HISS predicts that TaNbCuAl3 intermetallic [#160] (-2% uniaxial strain along [1-100]) has a ΔE vs. the undeformed cell of 6.339 meV atom⁻¹ and a uniaxial tensile stress (negative in compression) of -6.939 GPa. DFT-PBEsol predicts that diamond (C) (+3% biaxial strain in the (110) plane, other dimensions held) has a ΔE vs. the undeformed cell of 36.94 meV atom⁻¹ and an average in-plane normal stress (+ tensile, − compressive) of 33.31 GPa. Stillinger-Weber (force field) predicts that HgZnCdSe3 [Cc] (+2% uniaxial strain along [010]) has a ΔE vs. the undeformed cell of 2.184 meV atom⁻¹ and a uniaxial tensile stress (negative in compression) of 1.371 GPa. SG4 predicts that the zinc titanium nitride ZnTiN2 [#122] (+1.5% biaxial strain in the (001) plane) has a ΔE vs. the undeformed cell of 2.450 meV atom⁻¹ and an average in-plane normal stress (+ tensile, − compressive) of 2.258 GPa. PET-OMat-S (machine-learned potential) gives the calcium magnesium cadmium oxide CaMg2CdO4 [#65] (+3% biaxial strain in the (001) plane) a ΔE vs. the undeformed cell of 16.01 meV atom⁻¹ and an average in-plane normal stress (+ tensile, − compressive) of 6.951 GPa. TM predicts that 2H-SiC [P63mc] (+1.5% shear strain between [1-100] and [11-20]) has a ΔE vs. the undeformed cell of 1.421 meV atom⁻¹ and a shear stress σ_s of 2.966 GPa. MACE-MPA-0 (machine-learned potential) gives Ac1 Hg1 I1 O6 [#149] (-3% biaxial strain in the (0001) plane) a ΔE vs. the undeformed cell of 16.98 meV atom⁻¹ and an average in-plane normal stress (+ tensile, − compressive) of -5.709 GPa. r2SCAN+rVV10 predicts that the barium lead iodide BaPbI [#166] (+1% uniaxial strain along [11-20]) has a ΔE vs. the undeformed cell of 0.316 meV atom⁻¹ and a uniaxial tensile stress (negative in compression) of 0.234 GPa. DFT-PBEsol predicts that BaSnF6 [Fm-3m] (+0.8% biaxial strain in the (001) plane) has a ΔE vs. the undeformed cell of 1.069 meV atom⁻¹ and an average in-plane normal stress (+ tensile, − compressive) of 0.890 GPa. MS-B86bl gives hcp Mg [#194] (-3.6% uniaxial strain along [11-20], other dimensions held) (remark: doubtful) a ΔE vs. the undeformed cell of 7.047 meV atom⁻¹. DFT-r2SCAN predicts that the yttrium aluminum fluoride YAlF6 [#225] (+1.5% biaxial strain in the (001) plane) has a ΔE vs. the undeformed cell of 5.723 meV atom⁻¹ and an average in-plane normal stress (+ tensile, − compressive) of 3.750 GPa. DFT-r2SCAN gives the cesium lithium thallium chloride Cs2LiTlCl6 [#225] (+1.5% biaxial strain in the (001) plane, other dimensions held) a ΔE vs. the undeformed cell of 1.930 meV atom⁻¹ and an average in-plane normal stress (+ tensile, − compressive) of 0.685 GPa. B1WC gives the molybdenum nitride MoN2 [#187] (-3% biaxial strain in the (0001) plane, other dimensions held) a ΔE vs. the undeformed cell of 45.77 meV atom⁻¹ and an average in-plane normal stress (+ tensile, − compressive) of -27.63 GPa. r2SCAN+D3(BJ)-ATM predicts that the gallium niobium oxide GaNbO4 [#12] (+1.5% biaxial strain in the (001) plane, other dimensions held) has a ΔE vs. the undeformed cell of 7.533 meV atom⁻¹ and an average in-plane normal stress (+ tensile, − compressive) of 6.247 GPa. DFT-r2SCAN gives Cs1 F4 O2 Os1 Rb1 [#8] (-3% biaxial strain in the (001) plane) a ΔE vs. the undeformed cell of 5.638 meV atom⁻¹ and an average in-plane normal stress (+ tensile, − compressive) of -1.721 GPa. DFT-r2SCAN predicts that As2 Cd1 P2 Sn2 Zn1 [#5] (+2% uniaxial strain along [001]) has a ΔE vs. the undeformed cell of 1.824 meV atom⁻¹ and a uniaxial tensile stress (negative in compression) of 1.183 GPa. revTPSS predicts that L10 AuCu [#123] (-2.4% uniaxial strain along [001]) (remark: doubtful: the k-mesh, or the interpolation on it, may be too coarse) has a ΔE vs. the undeformed cell of 2.555 meV atom⁻¹ and a uniaxial tensile stress (negative in compression) of -0.932 GPa. HSE03 gives Pd2In3 [P-3m1] (-2.4% biaxial strain in the (0001) plane, other dimensions held) (remark: doubtful: the k-mesh, or the interpolation on it, may be too coarse) a ΔE vs. the undeformed cell of 16.50 meV atom⁻¹ and an average in-plane normal stress (+ tensile, − compressive) of -5.901 GPa. r2SCAN+D3(BJ) predicts that the gallium tin selenide GaSnSe3 [#162] (+1.5% biaxial strain in the (0001) plane, other dimensions held) has a ΔE vs. the undeformed cell of 5.149 meV atom⁻¹ and an average in-plane normal stress (+ tensile, − compressive) of 2.039 GPa. DFT (LDA) gives the aluminum gallium telluride AlGaTe3 [#9] (+2% biaxial strain in the (100) plane) a ΔE vs. the undeformed cell of 4.605 meV atom⁻¹ and an average in-plane normal stress (+ tensile, − compressive) of 1.217 GPa. AM05 gives CaSiTeO6 [P-6c2] (+3% uniaxial strain along [0001]) a ΔE vs. the undeformed cell of 4.318 meV atom⁻¹ and a uniaxial tensile stress (negative in compression) of 4.150 GPa. DFT-HSE06 predicts that the barium magnesium copper phosphide BaMgCu2P2 [#164] (+1% biaxial strain in the (11-20) plane, other dimensions held) has a ΔE vs. the undeformed cell of 1.989 meV atom⁻¹ and an average in-plane normal stress (+ tensile, − compressive) of 1.656 GPa. DFT-PBEsol gives HgTe [P3221] (+2.4% shear strain between [11-20] and [0001]) a ΔE vs. the undeformed cell of 0.990 meV atom⁻¹ and a shear stress σ_s of 0.443 GPa. DFT-r2SCAN predicts that Mg1 Se1 Te1 Zn1 [#160] (-0.8% biaxial strain in the (0001) plane) has a ΔE vs. the undeformed cell of 1.216 meV atom⁻¹ and an average in-plane normal stress (+ tensile, − compressive) of -0.842 GPa. EAM (force field) gives TaPtAl intermetallic [#216] (-1.2% uniaxial strain along [110]) a ΔE vs. the undeformed cell of -9.474 meV atom⁻¹ and a uniaxial tensile stress (negative in compression) of 1.236 GPa. DFT (LDA) predicts that the strontium calcium oxide SrCaO4 [#5] (+3% biaxial strain in the (001) plane, other dimensions held) has a ΔE vs. the undeformed cell of 15.96 meV atom⁻¹ and an average in-plane normal stress (+ tensile, − compressive) of 6.031 GPa. DFT-PBEsol gives weberite-type La3TaO7 (+1% uniaxial strain along [100], other dimensions held) a ΔE vs. the undeformed cell of 1.172 meV atom⁻¹ and a uniaxial tensile stress (negative in compression) of 2.543 GPa. r2SCAN+D4 gives Ba1 Cd1 O1 Se1 [#186] (+1.5% biaxial strain in the (0001) plane, other dimensions held) a ΔE vs. the undeformed cell of 4.691 meV atom⁻¹ and an average in-plane normal stress (+ tensile, − compressive) of 1.921 GPa. DFT-r2SCAN gives W2AlGaS8 [Cm] (+2.25% shear strain between [010] and [100]) a ΔE vs. the undeformed cell of 1.153 meV atom⁻¹ and a shear stress σ_s of 0.854 GPa. vdW-DF3-opt1 gives the magnesium mercury sulfide Mg3HgS4 [#65] (+5.4% shear strain between [100] and [010]) a ΔE vs. the undeformed cell of 7.075 meV atom⁻¹ and a shear stress σ_s of 2.270 GPa. DFT-r2SCAN predicts that rocksalt SrO [#225] (+2.25% uniaxial strain along [001], other dimensions held) has a ΔE vs. the undeformed cell of 4.324 meV atom⁻¹ and a uniaxial tensile stress (negative in compression) of 3.612 GPa. DFT-r2SCAN predicts that the magnesium zinc oxide MgZnO2 [#12] (-1% uniaxial strain along [010]) has a ΔE vs. the undeformed cell of 0.865 meV atom⁻¹ and a uniaxial tensile stress (negative in compression) of -2.812 GPa.